tetragonal Ti₄Cd₉Ga₃ (P4/mmm, No. 123) / r2SCAN+rVV10 (remark: the magnetic order is undecided) / maximum on-site magnetic moment 0.33 μ_B / magnetisation μ0M 0.00 T / magnitude of the spin polarization at the Fermi level 0.0 % / ferromagnetic stabilization energy relative to the lowest competing magnetic order -2 meV per magnetic atom
hexagonal Ti₃IrBe₃Si₂ (P-62m, No. 189) / DFT-r2SCAN / maximum on-site magnetic moment 0.15 μ_B / magnetisation μ0M 0.05 T / magnitude of the spin polarization at the Fermi level 13 % / ferromagnetic stabilization energy relative to the lowest competing magnetic order 4.5 meV per magnetic atom
cubic TaFe₂ (Fd-3m, No. 227) / DFT-r2SCAN / maximum on-site magnetic moment 2.39 μ_B / magnetisation μ0M 1.20 T / magnitude of the spin polarization at the Fermi level 41 % / ferromagnetic stabilization energy relative to the lowest competing magnetic order 35 meV per magnetic atom
LaRhBi (F-43m) / DFT-r2SCAN (remark: the magnetic order is undecided) / maximum on-site magnetic moment 0.15 μ_B / magnetisation μ0M 0.05 T / magnitude of the spin polarization at the Fermi level 25 % / ferromagnetic stabilization energy relative to the lowest competing magnetic order 0.8 meV per magnetic atom